Calculated properties

| Crystal | Space group | Case | Functional | Result |
|---|---|---|---|---|
| AlGa₃N₄ | Pm, no. 6 | (001) slab | r²SCAN | E_surf 1.89 J m⁻² |
| Fe₈Pt | I4/mmm, no. 139 | interstitial F atom (Fᵢ) | r²SCAN | interstitial fluorine binding energy 0.36 eV; excess volume of the cell with one added F atom over the pristine cell 13.7 Å3; change in total cell magnetisation on addition of one fluorine atom 1.73 μB |
| Sb2SiS4 | R-3m | (0001) surface | r2SCAN+rVV10 | E_surf 0.15 J m⁻² |
| TaOI2 | C2/m | (100) surface | band alignment in G0W0 (on r2SCAN's bands) | IP (G0W0, most stable surface) 5.91 eV; EA (G0W0) 4.10 eV |
| monazite-type AsLaO₄ | P2₁/c, no. 14 | (011) slab | r2SCAN+rVV10 | electron affinity χ from a semilocal functional 2.53 eV; VBM depth below vacuum (semi-local functional) 7.64 eV |
| O₁₄Ru₃Sr₆ | P3, no. 143 | - | r²SCAN | volume 15.5 Å^3/atom |
| Ba₃Bi₂O₈ | R-3m, no. 166 | - | HSE06 | computed minimum direct band gap 3.06 eV; density 6.56 g/cc; decomposition energy ΔE_d (compound minus competing phases) 82 meV atom⁻¹ |
| Li2HgSiSe4 | I-42m | (101) surface | r2SCAN+rVV10 | E_surf 0.46 J m⁻² |